Task: estimate the HISS result for a complex of a vacancy on the O sublattice and an Y-for-Hf substitution in m-HfO2 (at the O site with 3 Hf neighbors (average distance 2.08 Å), spin moment 0 μB in the -1 charge state and 1 μB in the -2 charge state) (remark: the pair isn't bound at some charges; such barriers missed their lab check, and real ones can be far lower).
Answer: classical capture barrier from the configuration-coordinate curves (electron capture at charge -1) 0.11 eV

Task: estimate the r2SCAN meta-GGA result for a complex of a vacancy on the Si sublattice and a Ge-for-Si substitution in 4H-SiC (h-site Si next to h-site Si, N↑ − N↓ equivalent to 2 μB with defect charge 0 and 3 μB with defect charge -1, not the ground-state form but a metastable one at charge 0) (remark: the same atoms are lower as another defect; may be a broken-symmetry spin state; the pair isn't bound at some charges; such barriers missed their lab check, and real ones can be far lower).
Answer: classical capture barrier from the configuration-coordinate curves (hole capture at charge -1) 0.53 eV and Marcus capture barrier (hole capture at charge -1) 0.50 eV